Within r2SCAN, interstitial bromine diffusion in Ti2N (titanium nitride) (space group P42/mnm) (at the highest saddle for diffusion in three dimensions, Br next to 6 Ti and 3 N, host N displaced off the lattice sites) is found to have a partial charge on bromine from Bader analysis of -1.00 e and a Br Bader volume of 19.2 Å³.